Simulation summary

GGA-PBEsol gives Na2FCl in R-3m a lattice constant a of 3.621 angstrom, a cell length c of 17.90 angstrom, a volumetric mass density of 2.461 g/cm3 and an average distance from each atom to its closest neighbor of 2.508 angstrom.